First-principles data

amorphous Sb23Ge6In6Te65
functional: r2SCAN with HSE06's shift
remark: a learned potential made the glass; this method failed a lab check: Tauc gap, between like materials
calculated Eg (Tauc): 0.695 eV

amorphous Si81K13Ti6 oxide
functional: r2SCAN+rVV10
remark: a learned potential made the glass; the cells have voids
harmonic specific heat at 500 K: 0.936 kJ/(kg K)
harmonic specific heat at 600 K: 0.994 kJ/(kg K)

amorphous Fe68Nb16Si16
functional: r²SCAN
remark: a learned potential made the glass; some cells are partly ordered
harmonic specific heat at 500 K: 0.420 kJ/(kg K)
harmonic specific heat at 600 K: 0.424 kJ/(kg K)

glassy Co0.68Fe0.18Sc0.05B0.09
functional: r²SCAN
remark: a learned potential made the glass
harmonic specific heat at 500 K: 0.449 kJ/(kg K)
harmonic specific heat at 600 K: 0.454 kJ/(kg K)

amorphous Hf53Lu47 oxide
functional: r2SCAN+rVV10
remark: a learned potential made the glass
high-frequency relative permittivity (ε∞): 4.10
static relative permittivity: 18.1

lanthanum lutetium oxynitride glass (Lu/(La+Lu) = 0.5, N/(N+O) = 0.13)
functional: r2SCAN+rVV10
remark: a learned potential made the glass
harmonic specific heat at 100 K: 0.145 kJ/(kg K)
harmonic specific heat at 150 K: 0.200 kJ/(kg K)
harmonic specific heat at 200 K: 0.239 kJ/(kg K)
harmonic specific heat at 250 K: 0.264 kJ/(kg K)
harmonic specific heat at room temperature: 0.282 kJ/(kg K)
harmonic specific heat at 400 K: 0.302 kJ/(kg K)

Al–O glass (40 at.% Al and 60 at.% O), cerium dopant on an aluminum site, site-averaged
functional: HSE
remark: this method failed its lab check; a learned potential made the glass
ε(+1/0) − Ev: 2.46 eV
Ec − ε(+1/0): 3.00 eV

Y0.49Hf0.28Ta0.23O1.87 glass
functional: r2SCAN+rVV10
remark: a learned potential made the glass
harmonic specific heat at 500 K: 0.390 kJ/(kg K)
harmonic specific heat at 600 K: 0.402 kJ/(kg K)

amorphous Sn58In42 oxide
functional: r2SCAN+rVV10
remark: a learned potential made the glass
harmonic specific heat at 500 K: 0.429 kJ/(kg K)
harmonic specific heat at 600 K: 0.443 kJ/(kg K)

Si0.59B0.23Ti0.18O1.885 glass
functional: r2SCAN+rVV10
remark: a learned potential made the glass; this method failed its lab check; its conductivities tend to be low
AF thermal conductivity at 600 K: 0.937 W m⁻¹ K⁻¹

amorphous Si67La33 oxynitride with 20% N
functional: a learned potential
ρ_mass: 3.996 g/cm^3
number density: 70.786 atoms/nm³
average cation CN: 5.035

silicon boron oxynitride glass (B/(Si+B) = 0.39, N/(N+O) = 0.32)
functional: r2SCAN+rVV10
remark: a learned potential made the glass
high-frequency relative permittivity (ε∞): 2.59
static relative permittivity: 4.61